Simulation summary

| crystal | symmetry | system | theory | remark | A_iso(¹⁷⁷Hf) [MHz] | ¹⁷⁷Hf anisotropic hyperfine parameter b (A∥ = a + 2b) [MHz] |
|---|---|---|---|---|---|---|
| monoclinic HfO2 | P21/c | N on O's site next to Zr on Hf's site, charge 0, spin 1/2, on the O site with 3 Hf at a mean 2.08 Å, about C1 symmetry, nucleus: Hf with 6 O at 2.06 to 2.26 Å and 1 N at 2.11 Å, 2.11 Å from the atom with the most spin | PBEsol on HSE06 geometries | this charge is never the stable one; the isotropic part lacks core polarization | -18.6 | 1.44 |